Computed values

Calculations on Rh3TlSnS2 in #166 with r²SCAN+rVV10 yield a formation energy per atom of -0.53 eV/atom.
With r²SCAN+D4, we obtain for GaGeSe in #166 a bulk modulus B_0 of 37 GPa.
Calculations on the V6CoRh(321) surface in #200 with r2SCAN yield a WF of 4.05 eV.
Calculations on the AgGaAl2(01-12) surface in #166 with r2SCAN yield a specific surface energy of 0.81 J m⁻².